We ran transition-state theory on rev-vdW-DF2//r²SCAN+rVV10 on bis(ethylcyclopentadienyl)ruthenium adsorbed on a full inhibitor layer of hexamethyldisilazane (bound by SiMe3(NHSiMe3) → Si2C6H18N* + ½ H2; 1.7 per nm²), less one molecule per cell, on bare TiN(100) slab (1.78 nm² surface unit cell) (remark: not checked against measurements; with estimated vibrations) and found that its activation energy for molecular desorption from the Arrhenius equation at 250 °C is 1.04 eV, its log10[k_des,mol (s⁻¹)] at 150 °C is 5.8, its log10[k_des,mol (s⁻¹)] at 250 °C is 8.2 and its log10[k_des,mol (s⁻¹)] at 350 °C is 9.8.
We ran r²SCAN ΔSCF on the hydrogen-hydrogen pair (H(i)–H(i)) in c-BN (charge 0, atom: N with 1 H at 0.99 Å and 3 B at 1.54 Å, 1.0 Å from the defect) (remark: such values missed their lab check) and found that its N 1s XPS chemical shift relative to the defect-free host is 0.38 eV, its N 1s BE shift due to initial-state effects, relative to the perfect lattice is 0.28 eV and its final-state term of the N 1s CLS (referenced to the defect-free bulk) is 0.10 eV.
When MoF6 adsorbed on a full inhibitor layer of ethanol (bound by EtOH + OH* → C2H5O* + H2O; 3.4 per nm²) on amorphous SiO2 with 4.1 OH per nm² (1.45 nm² cell, gas at 10 Pa) is calculated with transition-state theory on rev-vdW-DF2//r²SCAN+rVV10 (remark: not checked against measurements; one patch of a glass that a learned potential made; the slab has a lower form; with estimated vibrations), the log10 θeq of the intact molecule at 400 °C, neglecting reactions is -10.0.
We ran scalar-relativistic LDA on a free pair of neutral neon and technetium atoms (lowest-energy electronic solution found, head-on encounter, energy as ECM) (remark: not checked against measurements) and found that its distance of closest approach at 1000 eV is 0.4753 Å and its distance of closest approach at 3000 eV is 0.3109 Å.
When butyl(dimethylamino)dimethylsilane adsorbed on Ru (0001), bare (1.01 nm² surface unit cell) is calculated with transition-state theory on rev-vdW-DF2//r²SCAN+rVV10 (remark: this method missed its lab check on desorption; crowded by its periodic images), the activation energy for molecular desorption from the Arrhenius equation at 250 °C is 1.40 eV, the log10[k_des,mol (s⁻¹)] at 150 °C is 3.5, the log10[k_des,mol (s⁻¹)] at 250 °C is 6.7, the log10[k_des,mol (s⁻¹)] at 350 °C is 8.9 and the log10[k_des,mol (s⁻¹)] at 450 °C is 10.4.
We ran ωB97M-V//r²SCAN+rVV10 on the reaction In* + F* + HBr(g) → InBr* + HF(g) at a top In atom (originally bonded to 6 F) on InF3 (01-12) surface (surface unit cell of 1.17 nm²) (remark: not checked against measurements) and found that its reaction energy of the ligand's uptake is -0.51 eV.
We ran r²SCAN+rVV10 on wurtzite Zn0.67Mg0.33O with 8.33% Ca on the cation sublattice (zero external stress, random alloy modelled by one Zn28Mg16Ca4O48 SQS) and found that its average volume per cation is 24.16 Å^3, its ratio of the c to the a lattice parameter is 1.569 and its ⟨u⟩ is 0.3878.
When the O-site F dopant in a-InGaZnO4 (3 K/ps quench) (charge -1, as a fluoride ion, with two electrons trapped near it, with F bonded to Ga at 2.15 Å, In at 2.34 Å, In at 2.35 Å) is calculated with r2SCAN meta-GGA (remark: a learned potential made the glass), the highest harmonic frequency from a partial Hessian of the defect atoms only is 287 cm^-1 and the net charge on that F (Bader partitioning) is -0.82 e.
When wurtzite ZnO with Sr on 25% of the cation sites (stress-free, one quasi-random Zn36Sr12O48 cell) is calculated with r2SCAN meta-GGA (remark: not checked against measurements), the c-axis longitudinal speed of sound under open-circuit conditions is 5.52 km s⁻¹.
When an interstitial O2 molecule in amorphous In-Ga-Zn oxide (In:Ga:Zn = 1:2:1) (at a site beside a void where it rests at charge 0 as a triplet O2 molecule, with O bonded to no metal, and O bonded to Zn at 2.46 Å) is calculated with HSE06 (relaxed in HSE06) (remark: a learned potential made the glass; not checked against measurements, and a related check on crystals missed; one site in one model), the defect correlation energy U_eff is -0.04 eV.
When Se on O's site in monoclinic HfO2 in P21/c (on the O site with 3 Hf neighbours at a mean 2.08 Å, net spin 0 μB at charge +4 and 1 μB at charge +3, in a metastable form at charge +4) is calculated with DD-r²SCAN (remark: it has rearranged away from the named sites; one charge is never the lowest (negative U); such values missed their lab check), the vertical photoluminescence energy for electron capture at charge +4 is 2.44 eV and the vertical defect-to-conduction-band transition energy, initial charge +3 is 6.36 eV.
We ran ωB97M-V/SMD//B3LYP-D4 on the aqueous cleavage of the Ge-F bond of Ge(OH)3-F by OH⁻ (3 further explicit waters, etchant at 1 mol/L, associative path) (remark: this method missed its lab check) and found that its Gibbs energy of activation at 25 °C taken as the largest increase from the reactants or any preceding minimum is 25.6 kJ/mol and its log10(k_Eyring/s⁻¹) per bond at 25 °C with 1 mol/L etchant is 8.3.
When a loss peak (mostly the O-H stretch of OH bonded to two Al; the higher in wavenumber of 2 such) in the infrared difference spectrum (after less before, reacting groups only, field normal to the surface, 20 cm-1 line width) of the step O-H* + MoCl5 → O-MoCl4* + HCl on OH-terminated α-Al2O3(0001) with 15.3 bridging OH nm⁻² (1.4 nm² supercell) is calculated with r²SCAN+rVV10 (remark: not checked against measurements; the product may have lower forms), the lost infrared intensity, normalised to one cell and quoted for a single line of matching height is 36 km/mol.
We ran HSE06 on r²SCAN geometries on an O atom (bonded to 3 Ga; 3.78 Å from the defect) at interstitial H (charge +1; as a hydroxyl; nearest metals Ga at 2.4 Å, In at 2.6 Å, In at 2.9 Å, Zn at 3.0 Å and Ga at 3.1 Å) in amorphous In-Ga-Zn oxide (In:Ga:Zn = 2:3:1) (remark: such values missed their lab check; a learned potential made the glass; includes a lasting rearrangement of the glass) and found that its ¹⁷O C_Q is 6.04 MHz.
We ran r²SCAN+rVV10 on a bilayer of α-In2Se3 (fourfold side down) in AbBcA BcCaB stacking (bottom-up stacking notation, uppercase anions) (remark: not checked against measurements; rough, as the gap is nearly or fully closed; a layer's own planes slip at some shifts, so it may keep its form only by symmetry) and found that its electrostatic potential jump from the vacuum below to the vacuum above is -2498.6 mV and its sheet density of electrons donated by the lower layer to the upper layer is -4.61 ×10¹² cm⁻².
When AlH2(acac)/Ir(111) (acac: acetylacetonate) is calculated with detailed balance with unit sticking on optB88-vdW//rev-vdW-DF2 (remark: the same calculation in rev-vdW-DF2 missed its lab check on binding energies; a bond is so stretched that an adsorbate may be little more than its pieces), the log10 k_des (s⁻¹) at 200 °C is -20.8, the log10 k_des (s⁻¹) at 300 °C is -14.1 and the log10 k_des (s⁻¹) at 400 °C is -9.4.